Calculated properties

Within ωB97M-V/SMD//B3LYP-D4 with 12 explicit outer waters, the aqueous reaction [Ce(SO4)(H2O)7]2+ + H2O ⇄ [Ce(SO4)(OH)(H2O)7]+ + H+ (ligand, in any protonation state: sulfate) (remark: this method missed its lab check; the method's mean absolute error on like measurements is 1.6 log units) is found to have a dissociation constant (pKa, 25 °C) of -0.7 and a ΔrG⦵(25 °C) of -3.9 kJ mol⁻¹.
An O atom (bonded to 2 In and 1 Ga; 3.49 Å from the defect) at an O vacancy holding one H (charge +1; as H on metal; the missing O was bonded to 1 In and 2 Ga; nearest metals Ga at 1.9 Å, In at 2.3 Å, Ga at 2.5 Å, Ga at 2.8 Å and Ga at 3.5 Å) in amorphous oxide of In and Ga in the atomic ratio 1:2 was studied in HSE06 on r²SCAN geometries (remark: such values missed their lab check; a learned potential made the glass), where its C_Q(¹⁷O) equals 5.03 MHz.
Technetium at the silicon position in beta-trisilicon tetranitride (net spin moment: 2 μB for charge -3, 3 μB for charge -4, metastable defect configuration for charge -3) was studied in HSE06 (remark: one charge is never the lowest (negative U); an unsure charge correction), where its mass-weighted displacement ΔQ between charge states -3 and -4 equals 4.48 amu^½ Å and its ΔR_max between charge states -3 and -4 equals 0.71 Å.
A vacancy–tin defect pair (V(Ga)–Sn(Ga)) in gallium monoarsenide (charge 0, spin 1, about Cs symmetry, nucleus: As with 4 Ga at 2.45 to 2.48 Å, 4.1 Å from the atom with the most spin, mean of 2 alike) was studied in r²SCAN on HSE06 geometries (remark: probably depends on the cell's size; the isotropic part lacks core polarization; in a test radical the isotropic part was over 25% off the all-electron value), where its ⁷⁵As isotropic hfcc equals 9.88 MHz and its axial component T of the As-75 hyperfine tensor (A∥ = a_iso + 2T) equals 9.26 MHz.
Within r2SCAN, pentatungsten trisilicide (I4/mcm, no. 140) (W5Si3 structure, under uniaxial tensile stress along [001]) (remark: past the first instability in r2SCAN) is found to have an ε_trans along [100] at ε_axial = +37.5% of -6.1 %, an ε_trans along [100] at ε_axial = +40% of -6.3 %, an ε_trans along [100] at ε_axial = +42.5% of -6.6 % and an ε_trans along [100] at ε_axial = +45% of -6.9 %.
Within rev-vdW-DF2, Al(CH3)2ClI adsorbed on Al/Cu-terminated η2-CuAl(001) (axes b < c < a) is found to have a net charge of the adsorbed species by Bader analysis of -0.87 e, an adsorption-induced work function change at a coverage of one adsorbate per 1.23 nm² of 0.17 eV and a maximum harmonic vibrational wavenumber of the adsorbate of 3014 cm^-1.
the bond scission of adsorbed O3 that gives O2* and O* on iridium (100) was studied in harmonic transition-state theory on r²SCAN+rVV10//rev-vdW-DF2 (remark: the same calculation in rev-vdW-DF2 missed its lab check on barriers; it probably has a faster way to split; no saddle, as the path falls straight to the products; a reactant or product has no intact minimum), where its log10 kb (s⁻¹ per site, unit coverages) at 300 °C equals -8.2.
Within r2SCAN, Sb substituted at the Ti position in non-crystalline Ru50Ti50 (site average) (remark: not checked against measurements; a learned potential made the glass; only 1 site gave a value) is found to have an E_sub with μ_Sb and μ_Ti set to the bulk elements of 0.62 eV.